La8Ru2C (C2/m) by r2SCAN => volume 30.9 Å³/atom
Cs2AcIO6 (R-3m) by r2SCAN => field gradient Vzz (Ac) -0.029 ×10²¹ V/m², field gradient's asymmetry (Ac) 0.00
TlMgTiBr6 (Cc) by r2SCAN+U+rVV10 => mean electron effective mass 8.20 m_e
Sc2NiCuC (P4/mmm) by r2SCAN => nearest neighbours (Ni–C) 1.81 Å, nearest neighbours (Sc–C) 2.26 Å, nearest neighbours (Sc–Cu) 2.89 Å
Ca3MgZn (Cmcm) by r2SCAN => states at the Fermi level 0.80 per eV per atom
NaSeF5 (Pnma) by r2SCAN shifted to the HSE06 gap => refractive index at long wavelengths 1.50, electronic permittivity 2.26, refractive index at 589 nm 1.52, birefringence at long wavelengths 0.111, birefringence at 589 nm 0.118, Abbe number 51
Ta2V3Pt (P63/mmc) by r2SCAN => plasma frequency 3.21 eV, rms Fermi velocity 2.75 ×10⁵ m/s, resistivity times mean free path 13.9 ×10⁻¹⁶ Ω m², lowest plasma frequency 2.80 eV, highest plasma frequency 3.90 eV, resistivity times mean free path along best axis 9.77 ×10⁻¹⁶ Ω m²
EuHo2S4 (Pnma) by r2SCAN => net moment without the 4f moments of Ho 0.00 μB per formula unit